Simulation summary

[PBE] orthorhombic Pd-In-Bi compound Pd2InBi (Pmn21, No. 31): DOS within ~0.2 eV of EF = 0.439 states/eV per atom
[vdW-DF-cx] orthorhombic BiSb3SeTe5 (Imm2, No. 44), +1.5% biaxial strain parallel to (001), zero out-of-plane strain: DOS within ~0.2 eV of EF = 0.574 states/eV per atom
[PBEsol] cubic manganese rhodium nitride Mn3RhN (Pm-3m, No. 221): DOS within ~0.2 eV of EF = 1.224 states/eV per atom
[LDA] AlCu (R-3m), -0.5% biaxial strain in the (10-10) plane: DOS within ~0.2 eV of EF = 0.315 states/eV per atom